Calculated properties

Within DFT-r2SCAN, a Zn atom (bonded to 4 O; 3.81 Å from the defect) at an O vacancy holding one H (charge +1; as H on metal; the missing O was bonded to 2 In and 1 Ga; nearest metals Ga at 1.5 Å, In at 2.2 Å, In at 2.7 Å, Ga at 3.5 Å and Ga at 3.6 Å) in amorphous InGaZnO4 (cooled at 270 K/ps) (remark: such values missed their lab check; a learned potential made the glass) is found to have a ⁶⁷Zn quadrupole coupling constant (C_Q) of -21.6 MHz and an asymmetry ηQ of the quadrupole coupling tensor of 0.33.